Calculated properties

* Al3GaN3P (Amm2, No. 38): r²SCAN d_max from Al to its first coordination shell 2.026 Å
* Sc3In3Al2N8 (P2/m), -2% uniaxial strain along [010]: r²SCAN d_max from Al to its first coordination shell 2.235 Å, mean ε_trans 0.502 %
* Al4AsSbBi2 (P2/m), at 2 GPa: PBEsol d_max from Al to its first coordination shell 3.014 Å, relative change in volume ΔV/V_0 -2.876 %
* BiSbAlS4Br (Cm, No. 8), (001) plane strained biaxially by -2.4%: r2SCAN+D3(BJ) d_max from Al to its first coordination shell 2.457 Å, lattice strain perpendicular to the (001) planes 3.104 %
* Al6Ga3ZrHf2 (Fmmm, No. 69), under 2 GPa: r²SCAN d_max from Al to its first coordination shell 2.970 Å, relative change in volume ΔV/V_0 -1.685 %
* Al5Sb3As2 (Cm, No. 8), (001) plane strained biaxially by +1.5%: HSE06 d_max from Al to its first coordination shell 2.683 Å, lattice strain perpendicular to the (001) planes -1.150 %